PBEsol predicts that HfMoGe2 (hafnium molybdenum germanide) in R-3m has an average DOS within approximately ±0.2 eV of the Fermi level of 0.592 states/eV per atom, a Fermi-surface average of vF of 3.057 10⁵ m/s, a G_Hill of 48.80 GPa, a VRH-averaged elastic modulus E of 131.9 GPa, an elastic constant C11 of 215.1 GPa and an elastic constant C12 of 99.41 GPa.

rev-vdW-DF2 gives ZrTiC (zirconium titanium carbide) in P-62m an average DOS within approximately ±0.2 eV of the Fermi level of 0.670 states/eV per atom.

r2SCAN gives La2PdCuGe2 (lanthanum palladium copper germanide) in P-6m2 (at 3 gigapascals) an average DOS within approximately ±0.2 eV of the Fermi level of 0.532 states/eV per atom.

HSE06 gives β-Sn in I41/amd (-1.2% uniaxial strain along [100]) an average DOS within approximately ±0.2 eV of the Fermi level of 0.401 states/eV per atom, a Fermi-surface average of vF of 14.75 10⁵ m/s and a uniaxial tensile stress (negative in compression) of -0.730 GPa.

PBEsol predicts that VHf2NbC4 (vanadium hafnium niobium carbide) in Cmmm has an average DOS within approximately ±0.2 eV of the Fermi level of 0.394 states/eV per atom, a G_Hill of 200.5 GPa, a VRH-averaged elastic modulus E of 483.6 GPa, a Voigt-Reuss-Hill Poisson ratio ν_VRH of 0.206, an isotropic aggregate VP of 7.253 km s⁻¹ and a transverse wave speed cT in a polycrystalline solid of 4.412 km s⁻¹.

PBEsol gives MoCr7 in I4/mmm (+2% biaxial strain in the (001) plane, other dimensions held) an average DOS within approximately ±0.2 eV of the Fermi level of 0.752 states/eV per atom, a strain energy per atom of 18.74 meV per atom and a mean in-plane stress σ∥ (positive = tensile) of 12.18 GPa.

r2SCAN+SOC predicts that K2HgF5 (potassium mercury fluoride) in P4/mmm has an average DOS within approximately ±0.2 eV of the Fermi level of 0.630 states/eV per atom.

HSE06 predicts that PdPtF6 in R-3 (remark: doubtful: it relaxed to a cell whose proportions differ from the given one's by over 8%) has an average DOS within approximately ±0.2 eV of the Fermi level of 0.560 states/eV per atom.

vdW-DF3-opt1 gives intermetallic CaAlGa3 in I-4m2 an average DOS within approximately ±0.2 eV of the Fermi level of 0.260 states/eV per atom.

LDA predicts that intermetallic PdZnIn4 in P4/mmm has an average DOS within approximately ±0.2 eV of the Fermi level of 0.381 states/eV per atom.

r2SCAN+rVV10 predicts that intermetallic Nb2Co in I4/mcm (+3% biaxial strain parallel to (110)) has an average DOS within approximately ±0.2 eV of the Fermi level of 0.828 states/eV per atom, a strain energy per atom of 18.13 meV per atom and a mean in-plane stress σ∥ (positive = tensile) of 6.058 GPa.

HSE06 gives Mo2Co in I4/mcm (on the lattice of Ta2Co) an average DOS within approximately ±0.2 eV of the Fermi level of 0.705 states/eV per atom.